compound	space group	system	functional	result
TaNbC2	P-6m2	at 20 GPa	MS0	theoretical band gap E$_g$ 0.00 eV
LuAl$_2$	P6/mmm	-	r2SCAN+SOC	D(E) averaged from about 0.2 eV below to about 0.2 eV above E$_F$ 0.339 states/eV per atom; average Fermi velocity 6.767 10⁵ m/s